At the DFT (r2SCAN) level, a Ga atom (bonded to 5 O; 1.60 Å from the defect) at an O vacancy holding one H (charge +1; as H on metal; the missing O was bonded to 3 Ga; nearest metals Ga at 1.6 Å, Ga at 2.1 Å, Ga at 2.7 Å, Ga at 2.8 Å and In at 3.3 Å) in amorphous InGaZnO4 (cooled at 3 K/ps) (remark: such values missed their lab check; a learned potential made the glass; includes a lasting rearrangement of the glass) shows a ⁷¹Ga quadrupole coupling C_Q (eQV_zz/h) of -9.0 MHz and an asymmetry parameter η of the electric field gradient tensor of 0.55.
At the HSE06 on r²SCAN geometries level, a Ga atom (with a share of the trapped electrons; neighbours O at 1.84, 1.88 and 1.91 Å; nearest metal In at 2.86 Å; 1.61 Å from the defect) at an O vacancy holding one H (charge -1; as H on metal; the missing O was bonded to 3 In; nearest metals Ga at 1.6 Å, In at 2.1 Å, In at 2.1 Å, In at 2.2 Å and In at 3.9 Å) in amorphous In-Ga-Zn-O (In:Ga:Zn = 10:1:1) (remark: such values missed their lab check; a learned potential made the glass; it may ionize in a larger cell; metals trap two of the electrons, and in HSE06 such forms are almost never as stable as charge +1; the sign means little, as η is near 1) shows a ⁷¹Ga quadrupole coupling C_Q (eQV_zz/h) of -13.1 MHz and an asymmetry parameter η of the electric field gradient tensor of 0.90.
According to DFT (r2SCAN), a Ga atom (bonded to 4 O at 1.83 to 1.85 Å) in a-Ga₂O₃ (sample 4, generated by quenching, no defect introduced) (remark: such values missed their lab check; a learned potential made the glass) has a ⁷¹Ga quadrupole coupling C_Q (eQV_zz/h) of 8.7 MHz and an asymmetry parameter η of the electric field gradient tensor of 0.89.
According to LAK on r²SCAN geometries, a Ga atom (bonded to 4 O; 3.79 Å from the defect) at an O vacancy holding two H (charge 0; as two H on metals; the missing O was bonded to 2 Ga and 1 Zn; nearest metals Ga at 1.8 Å, Zn at 1.9 Å, Ga at 2.2 Å, Zn at 3.2 Å and Ga at 3.2 Å) in amorphous Ga-Zn oxide (Ga:Zn = 1:1) (remark: such values missed their lab check; a learned potential made the glass) has a ⁷¹Ga quadrupole coupling C_Q (eQV_zz/h) of 5.6 MHz.
According to HSE06 on r²SCAN geometries, a Ga atom (bonded to 4 O at 1.82 to 1.92 Å) in non-crystalline Ga-Zn oxide of metal composition Ga:Zn = 1:2 (sample 1, generated by quenching, no defect introduced) (remark: such values missed their lab check; a learned potential made the glass) has a ⁷¹Ga quadrupole coupling C_Q (eQV_zz/h) of 16.7 MHz.
According to HSE06 on r²SCAN geometries, a Ga atom (bonded to 4 O; 2.77 Å from the defect) at interstitial H (charge -1; as a hydroxyl; nearest metals In at 2.5 Å, In at 2.7 Å, Ga at 2.8 Å, In at 2.8 Å and In at 2.9 Å) in amorphous In-Ga-Zn-O (In:Ga:Zn = 2:2:1) (remark: such values missed their lab check; a learned potential made the glass; metals trap two of the electrons, and in HSE06 such forms are almost never as stable as charge +1) has a ⁷¹Ga quadrupole coupling C_Q (eQV_zz/h) of -18.8 MHz.
At the HSE06 on r²SCAN geometries level, a Ga atom (bonded to 4 O at 1.83 to 1.91 Å) in amorphous In-Ga-Zn-O (In:Ga:Zn = 2:1:1) (sample 6, generated by quenching, no defect introduced) (remark: such values missed their lab check; a learned potential made the glass) shows a ⁷¹Ga quadrupole coupling C_Q (eQV_zz/h) of -16.0 MHz.
According to HSE06 on r²SCAN geometries, a Ga atom (bonded to 5 O; 3.96 Å from the defect) at an O vacancy holding one H (charge +1; as H on metal; the missing O was bonded to 2 Ga and 1 Zn; nearest metals Ga at 1.9 Å, Ga at 2.0 Å, Ga at 3.2 Å, Ga at 3.3 Å and Zn at 3.5 Å) in non-crystalline Ga-Zn oxide of metal composition Ga:Zn = 5:1 (remark: such values missed their lab check; a learned potential made the glass) has a ⁷¹Ga quadrupole coupling C_Q (eQV_zz/h) of -11.0 MHz.
According to HSE06 on r²SCAN geometries, a Ga atom (bonded to 4 O; 2.56 Å from the defect) at an O vacancy holding two H (charge +2; as one H on metal and a hydroxyl; the missing O was bonded to 3 In and 1 Ga; nearest metals Ga at 1.8 Å, In at 2.3 Å, In at 2.5 Å, In at 2.5 Å and Ga at 3.6 Å) in amorphous In-Ga-Zn-O (In:Ga:Zn = 2:1:2) (remark: such values missed their lab check; a learned potential made the glass) has a ⁷¹Ga quadrupole coupling C_Q (eQV_zz/h) of -29.0 MHz.
According to HSE06 on r²SCAN geometries, a Ga atom (bonded to 4 O at 1.83 to 1.91 Å) in amorphous In-Ga-Zn-O (In:Ga:Zn = 2:3:1) (sample 1, generated by quenching, no defect introduced) (remark: such values missed their lab check; a learned potential made the glass) has a ⁷¹Ga quadrupole coupling C_Q (eQV_zz/h) of 21.6 MHz.
According to DFT (r2SCAN), a Ga atom (bonded to 5 O; 3.93 Å from the defect) at interstitial H (charge -1; as H on metal; nearest metals In at 1.7 Å, Ga at 2.9 Å, In at 3.0 Å, In at 3.4 Å and In at 3.4 Å) in amorphous In-Ga-Zn-O (In:Ga:Zn = 3:1:2) (remark: such values missed their lab check; a learned potential made the glass; usually not the lowest form at this charge) has a ⁷¹Ga quadrupole coupling C_Q (eQV_zz/h) of -14.9 MHz and an asymmetry parameter η of the electric field gradient tensor of 0.60.
According to LAK on r²SCAN geometries, a Ga atom (bonded to 4 O; 3.39 Å from the defect) at interstitial H (charge -1; as H on metal; nearest metals Ga at 1.7 Å, Zn at 1.7 Å, Ga at 2.5 Å, Zn at 2.7 Å and Ga at 3.0 Å) in amorphous In-Ga-Zn oxide (In:Ga:Zn = 1:2:1) (remark: such values missed their lab check; a learned potential made the glass; usually not the lowest form at this charge; includes a lasting rearrangement of the glass) has a ⁷¹Ga quadrupole coupling C_Q (eQV_zz/h) of -11.9 MHz.
At the LAK on r²SCAN geometries level, a Ga atom (bonded to 5 O at 1.84 to 2.10 Å) in amorphous In-Ga oxide (In:Ga = 1:5) (defect-free, quenched sample 1) (remark: such values missed their lab check; a learned potential made the glass) shows a ⁷¹Ga quadrupole coupling C_Q (eQV_zz/h) of -17.1 MHz.
At the DFT (r2SCAN) level, a Ga atom (bonded to 4 O; 2.42 Å from the defect) at an O vacancy holding two H (charge +2; as one H on metal and a hydroxyl; the missing O was bonded to 1 In and 2 Ga; nearest metals Ga at 1.6 Å, Ga at 2.0 Å, In at 2.6 Å, Ga at 3.2 Å and Ga at 3.3 Å) in amorphous In-Ga-Zn-O (In:Ga:Zn = 1:4:1) (remark: such values missed their lab check; a learned potential made the glass) shows a ⁷¹Ga quadrupole coupling C_Q (eQV_zz/h) of 11.7 MHz and an asymmetry parameter η of the electric field gradient tensor of 0.21.
According to LAK on r²SCAN geometries, a Ga atom (bonded to 4 O; 2.97 Å from the defect) at interstitial H (charge -1; as a hydroxyl; nearest metals Ga at 2.4 Å, Zn at 2.5 Å, Zn at 2.6 Å, Ga at 2.8 Å and Ga at 3.0 Å) in amorphous In-Ga-Zn oxide (In:Ga:Zn = 1:1:4) (remark: such values missed their lab check; a learned potential made the glass; it may ionize in a larger cell; metals trap two of the electrons, and in HSE06 such forms are almost never as stable as charge +1) has a ⁷¹Ga quadrupole coupling C_Q (eQV_zz/h) of -8.9 MHz.
According to LAK on r²SCAN geometries, a Ga atom (bonded to 4 O at 1.82 to 1.88 Å) in amorphous In-Ga-Zn oxide (In:Ga:Zn = 1:1:2) (defect-free, quenched sample 2) (remark: such values missed their lab check; a learned potential made the glass) has a ⁷¹Ga quadrupole coupling C_Q (eQV_zz/h) of 15.7 MHz.
According to HSE06 on r²SCAN geometries, a Ga atom (bonded to 5 O; 3.59 Å from the defect) at an O vacancy holding one H (charge +1; as H on metal; the missing O was bonded to 2 Ga and 1 Zn; nearest metals Ga at 1.8 Å, Zn at 2.2 Å, Ga at 2.8 Å, Ga at 3.1 Å and Ga at 3.3 Å) in amorphous Ga-Zn oxide (Ga:Zn = 2:1) (remark: such values missed their lab check; a learned potential made the glass) has a ⁷¹Ga quadrupole coupling C_Q (eQV_zz/h) of 11.3 MHz.
At the HSE06 on r²SCAN geometries level, a Ga atom (bonded to 4 O; 3.77 Å from the defect) at an O vacancy (charge +2; the missing O was bonded to 3 Ga; nearest metals Ga at 1.7 Å, Ga at 1.9 Å, Zn at 3.1 Å, Zn at 3.3 Å and Ga at 3.4 Å) in amorphous In-Ga-Zn oxide (In:Ga:Zn = 1:3:2) (remark: such values missed their lab check; a learned potential made the glass; includes a lasting rearrangement of the glass) shows a ⁷¹Ga quadrupole coupling C_Q (eQV_zz/h) of -10.5 MHz.
At the LAK on r²SCAN geometries level, a Ga atom (bonded to 4 O and 1 H; to 5 O without the defect; 1.89 Å from the defect) at an O vacancy holding one H (charge -1; as H on metal; the missing O was bonded to 1 In and 2 Ga; nearest metals Ga at 1.9 Å, Ga at 2.0 Å, In at 2.2 Å, In at 3.1 Å and Ga at 3.2 Å) in non-crystalline In-Ga oxide of metal composition In:Ga = 1:1 (remark: such values missed their lab check; a learned potential made the glass; it may ionize in a larger cell; metals trap two of the electrons, and in HSE06 such forms are almost never as stable as charge +1) shows a ⁷¹Ga quadrupole coupling C_Q (eQV_zz/h) of -19.2 MHz.
According to r²SCAN with semicore states, a Ga atom (bonded to 4 O at 1.86 to 1.97 Å) in amorphous In-Ga oxide (In:Ga = 3:1) (defect-free, quenched sample 2) (remark: such values missed their lab check; a learned potential made the glass; the sign means little, as η is near 1) has a ⁷¹Ga quadrupole coupling C_Q (eQV_zz/h) of 32.9 MHz.
At the HSE06 on r²SCAN geometries level, a Ga atom (bonded to 4 O; 3.63 Å from the defect) at an O vacancy (charge +2; the missing O was bonded to 3 In and 1 Zn; nearest metals In at 2.3 Å, In at 2.4 Å, In at 2.4 Å, Zn at 2.7 Å and Ga at 3.6 Å) in amorphous In-Ga-Zn oxide (In:Ga:Zn = 4:1:1) (remark: such values missed their lab check; a learned potential made the glass; includes a lasting rearrangement of the glass) shows a ⁷¹Ga quadrupole coupling C_Q (eQV_zz/h) of -10.3 MHz.
According to LAK on r²SCAN geometries, a Ga atom (bonded to 4 O; 2.30 Å from the defect) at an O vacancy (charge +2; the missing O was bonded to 1 In, 1 Ga and 1 Zn; nearest metals Zn at 2.2 Å, In at 2.2 Å, Ga at 2.3 Å, Zn at 3.3 Å and In at 3.4 Å) in amorphous In-Ga-Zn oxide (In:Ga:Zn = 4:2:3) (remark: such values missed their lab check; a learned potential made the glass) has a ⁷¹Ga quadrupole coupling C_Q (eQV_zz/h) of 24.4 MHz.
According to LAK on r²SCAN geometries, a Ga atom (bonded to 5 O; to 4 O without the defect; 3.51 Å from the defect) at an O vacancy holding one H (charge -1; as H on metal; the missing O was bonded to 2 In and 2 Ga; nearest metals Ga at 1.9 Å, Ga at 2.4 Å, In at 2.5 Å, In at 2.6 Å and In at 2.7 Å) in non-crystalline In-Ga oxide of metal composition In:Ga = 1:2 (remark: such values missed their lab check; a learned potential made the glass; metals trap two of the electrons, and in HSE06 such forms are almost never as stable as charge +1) has a ⁷¹Ga quadrupole coupling C_Q (eQV_zz/h) of -16.7 MHz.